Calculated properties

Within r²SCAN, an O atom (bonded to 2 In and 1 Ga; 3.99 Å from the defect) at an O vacancy holding one H (charge -1; as H on metal; the missing O was bonded to 1 In, 2 Ga and 1 Zn; nearest metals Ga at 1.6 Å, Ga at 1.8 Å, Zn at 2.5 Å, In at 2.8 Å and Ga at 3.3 Å) in a-InGaZnO (In:Ga:Zn = 2:3:1) (remark: not checked against measurements; a learned potential made the glass; metals trap two of the electrons, and in HSE06 such forms are almost never as stable as charge +1; without the cell's charged background, about 0.2 eV higher per unit of positive charge; with the core hole its sign may differ) is found to have a ΔE_B(O 1s, initial state) with respect to the pristine-film O average of 0.09 eV and an initial-state ΔBE(O 1s) vs. the same atom without the defect of 0.00 eV.

An O atom (bonded to 3 Ga; 2.92 Å from the defect) at an O vacancy (charge +2; the missing O was bonded to 1 In and 3 Ga; nearest metals In at 2.0 Å, Ga at 2.3 Å, Ga at 2.3 Å, Ga at 2.6 Å and Ga at 3.4 Å) in a-InGaZnO (In:Ga:Zn = 1:2:1) was studied in r²SCAN (remark: not checked against measurements; a learned potential made the glass; includes a lasting rearrangement of the glass; without the cell's charged background, about 0.2 eV higher per unit of positive charge; with the core hole its sign may differ), where its ΔE_B(O 1s, initial state) with respect to the pristine-film O average equals 0.50 eV and its initial-state ΔBE(O 1s) vs. the same atom without the defect equals 0.18 eV.

An O atom (bonded to 1 In and 2 Ga; 3.78 Å from the defect) at interstitial H (charge +1; as a hydroxyl; nearest metals Ga at 2.4 Å, Ga at 2.4 Å, Ga at 3.0 Å, Ga at 3.1 Å and In at 3.4 Å) in amorphous ternary oxide containing indium and gallium in a mole ratio of 1 to 2 was studied in r²SCAN (remark: not checked against measurements; a learned potential made the glass; without the cell's charged background, about 0.2 eV higher per unit of positive charge; with the core hole its sign may differ), where its ΔE_B(O 1s, initial state) with respect to the pristine-film O average equals 0.35 eV and its initial-state ΔBE(O 1s) vs. the same atom without the defect equals 0.33 eV.

Within r²SCAN, an O atom (neighbours Ga at 1.82 Å (which has 4 O), Zn at 1.93 Å (4 O), Zn at 2.10 Å (5 O); 2.74 Å from the defect) at interstitial H (charge -1; as H on metal; nearest metals Zn at 1.6 Å, Zn at 1.7 Å, Zn at 2.9 Å, Zn at 3.1 Å and Ga at 3.2 Å) in amorphous Ga-Zn oxide (Ga:Zn = 1:2) (remark: not checked against measurements; a learned potential made the glass; usually not the lowest form at this charge; without the cell's charged background, about 0.2 eV higher per unit of positive charge; with the core hole its sign may differ) is found to have a ΔE_B(O 1s, initial state) with respect to the pristine-film O average of -0.78 eV and an initial-state ΔBE(O 1s) vs. the same atom without the defect of -0.81 eV.

Within r²SCAN, an O atom (of a hydroxyl; neighbours Zn at 2.03 Å (which has 4 O), Zn at 2.07 Å (5 O), In at 2.35 Å (6 O); H at 0.970 Å; 0.97 Å from the defect) at interstitial H (charge +1; as a hydroxyl; nearest metals In at 2.5 Å, Zn at 2.5 Å, Zn at 2.5 Å, Ga at 2.8 Å and Zn at 3.1 Å) in amorphous InGaZnO4 (a-InGaZnO4) (remark: not checked against measurements; a learned potential made the glass; without the cell's charged background, about 0.2 eV higher per unit of positive charge; with the core hole its sign may differ) is found to have a ΔE_B(O 1s, initial state) with respect to the pristine-film O average of 1.44 eV and an initial-state ΔBE(O 1s) vs. the same atom without the defect of 2.00 eV.

Within r²SCAN, an O atom (bonded to 3 Ga; 3.71 Å from the defect) at interstitial H (charge +1; as a hydroxyl; nearest metals Ga at 2.4 Å, Zn at 2.5 Å, Ga at 2.5 Å, Ga at 2.6 Å and Zn at 3.3 Å) in amorphous ternary oxide containing gallium and zinc in a mole ratio of 2 to 1 (remark: not checked against measurements; a learned potential made the glass; without the cell's charged background, about 0.2 eV higher per unit of positive charge; with the core hole its sign may differ) is found to have a ΔE_B(O 1s, initial state) with respect to the pristine-film O average of 0.73 eV and an initial-state ΔBE(O 1s) vs. the same atom without the defect of 0.17 eV.

Within r²SCAN, an O atom (bonded to 1 Ga and 2 Zn; 3.41 Å from the defect) at interstitial H (charge +1; as a hydroxyl; nearest metals Zn at 2.2 Å, Zn at 2.5 Å, Ga at 2.7 Å, Zn at 2.7 Å and Ga at 2.8 Å) in amorphous ternary oxide containing gallium and zinc in a mole ratio of 1 to 1 (remark: not checked against measurements; a learned potential made the glass; includes a lasting rearrangement of the glass; without the cell's charged background, about 0.2 eV higher per unit of positive charge; with the core hole its sign may differ) is found to have a ΔE_B(O 1s, initial state) with respect to the pristine-film O average of 0.10 eV and an initial-state ΔBE(O 1s) vs. the same atom without the defect of 0.16 eV.

Within r²SCAN, an O atom (bonded to 3 In; 3.78 Å from the defect) at interstitial H (charge -1; as a hydroxyl; nearest metals In at 2.6 Å, In at 2.8 Å, In at 2.8 Å, In at 2.8 Å and In at 2.8 Å) in amorphous ternary oxide containing indium and zinc in a mole ratio of 5 to 1 (remark: not checked against measurements; a learned potential made the glass; it may ionize in a larger cell; metals trap two of the electrons, and in HSE06 such forms are almost never as stable as charge +1; includes a lasting rearrangement of the glass; without the cell's charged background, about 0.2 eV higher per unit of positive charge; with the core hole its sign may differ) is found to have a ΔE_B(O 1s, initial state) with respect to the pristine-film O average of -0.23 eV and an initial-state ΔBE(O 1s) vs. the same atom without the defect of -0.01 eV.